Rb2LuGaBr6 [R-3] by DFT (r2SCAN) => heat of formation -1.87 eV atom⁻¹